DFT results

DFT-r2SCAN gives a (010) slab of ordered In$_{0.25}$Al$_{0.75}$Sb (Cm, monoclinic) (t$_{film}$ = 6.6 Å) an ionization potential of 5.08 eV.